Simulation summary

When a free-standing [100] nanowire (d = 1.21 nm) of NbP (I4_1md, tetragonal) (24-atom Nb12P12 repeat unit, competing spin configuration, largest moment 0.83 μB, sum of moments 0.14 μB) is calculated with RPBE on rescaled r2SCAN geometries (remark: functionals differ widely on its moments), the total energy per 24-atom cell referenced to the spin configuration whose moments reach 0.62 μB and add up to 0.85 μB is 0.007 eV.